Computed values

Ti2GeSi3 in C2221 / GGA-PBEsol / formation energy: -0.6 eV per atom